monoclinic SrBrO2(ClO2) (space group #8)
functional: r2SCAN
magnetization M: 0.0 Bohr magnetons per atom

monoclinic K2MgCl4 (space group #4)
functional: r2SCAN
magnetization M: 0.0 Bohr magnetons per atom

Th5SiBi3 (space group P63/mcm)
functional: r2SCAN+rVV10
magnetization M: 0.0 Bohr magnetons per atom

orthorhombic Ca2GaN (space group #63)
functional: r2SCAN+rVV10
magnetization M: 0.0 Bohr magnetons per atom

tetragonal GeO2 (germanium dioxide) (space group #137)
functional: r2SCAN+rVV10
magnetization M: 0.0 Bohr magnetons per atom

trigonal Tm2PtO2Se2Cl2 (space group #164)
functional: vdW-DF-cx
remark: 4f moments left out
magnetization M: 0.0 Bohr magnetons per atom

tetragonal CaAu2O4 (space group #88)
functional: HSE06
magnetization M: 0.0 Bohr magnetons per atom

tetragonal scheelite bismuth vanadate (space group #88)
functional: r2SCAN+rVV10
magnetization M: 0.0 Bohr magnetons per atom

tetragonal BaInGa3 (space group #107)
functional: r2SCAN
magnetization M: 0.0 Bohr magnetons per atom

monoclinic Cd3TeO6 (cadmium orthotellurate) (space group #14)
functional: r2SCAN
magnetization M: 0.0 Bohr magnetons per atom

boron oxide-II
functional: PBEsol
magnetization M: 0.0 Bohr magnetons per atom

trigonal GaSeI (space group #156)
functional: r2SCAN+D4
magnetization M: 0.0 Bohr magnetons per atom

cubic TlBiS2 (thallium bismuth sulfide) (space group #227)
functional: r2SCAN
magnetization M: 0.0 Bohr magnetons per atom

cubic lithium sulfide
functional: vdW-DF3-opt2
magnetization M: 0.0 Bohr magnetons per atom

trigonal KNaSbF7 (space group #143)
functional: r2SCAN+rVV10
magnetization M: 0.0 Bohr magnetons per atom

tetragonal BaAg2SiS4 (space group #121)
functional: r2SCAN+rVV10
magnetization M: 0.0 Bohr magnetons per atom